Calculated properties

At the BSE on r²SCAN level, (ClF2)(PF6) (space group Pcca) shows a Cl K-edge linear dichroism of 1.32 Mb and an E_CBM − E_peak for the first Cl K-edge XANES peak (BSE) of 6.9 eV.
According to BSE on r²SCAN, difluorochloronium hexafluoroarsenate ((ClF2)(AsF6)) (space group C2/c) has a Cl K-edge linear dichroism of 2.06 Mb and an E_CBM − E_peak for the first Cl K-edge XANES peak (BSE) of 6.9 eV.